ScHfO2 (P63/mmc) by r2SCAN+rVV10 => mean atomic volume 11.3 A^3/atom
tetragonal MgAg2SiS4 (#111) by DFT-PBEsol => mean atomic volume 21.1 A^3/atom